We ran a thermal average over PBEsol's bands (fitted to HSE06's, with spin-orbit coupling) on orthorhombic tin monosulfide (Pnma) (carriers: electrons) and found that its electron conductivity effective mass (HSE06) is 0.285 m0.

When AgZn2GaSe4 (I-42m) (carriers: electrons) is calculated with a thermal average over PBEsol's bands (fitted to HSE06's), the electron conductivity effective mass (HSE06) is 0.136 m0.

We ran a thermal average over PBEsol's bands (fitted to HSE06's, with spin-orbit coupling) on tungsten diselenide (P6_3/mmc) and found that its electron conductivity effective mass (HSE06) is 0.414 m0.

We ran a thermal average over PBEsol's bands (fitted to HSE06's) on wurtzite silicon carbide and found that its electron conductivity effective mass (HSE06) is 0.345 m0.

When SmBi3O6 (R3) is calculated with a thermal average over PBEsol's bands (fitted to HSE06's), the electron conductivity effective mass (HSE06) is 0.896 m0.

When TlAgI2 (I4/mcm) (carriers: electrons) is calculated with a thermal average over PBEsol's bands (fitted to HSE06's, with spin-orbit coupling), the electron conductivity effective mass (HSE06) is 0.498 m0.

We ran a thermal average over PBEsol's bands (fitted to HSE06's) on 3R-copper indium oxide (carriers: electrons) and found that its electron conductivity effective mass (HSE06) is 0.468 m0.

When WMoSe2S2 (P-6m2) (carriers: electrons) is calculated with a thermal average over PBEsol's bands (fitted to HSE06's, with spin-orbit coupling), the electron conductivity effective mass (HSE06) is 0.460 m0.

When beryllium telluride (F-43m) (carriers: electrons) is calculated with a thermal average over PBEsol's bands (fitted to HSE06's), the electron conductivity effective mass (HSE06) is 0.367 m0.

We ran a thermal average over PBEsol's bands (fitted to HSE06's, with spin-orbit coupling) on α-PbO (P4/nmm) and found that its electron conductivity effective mass (HSE06) is 0.386 m0 and its HSE06 hole conductivity mass m*_cond is 1.905 m0.

When 3R-silver indium oxide is calculated with a thermal average over PBEsol's bands (fitted to HSE06's), the electron conductivity effective mass (HSE06) is 0.339 m0.

When calcium gallate (P2_1/m) (carriers: electrons) is calculated with a thermal average over PBEsol's bands (fitted to HSE06's), the electron conductivity effective mass (HSE06) is 0.371 m0.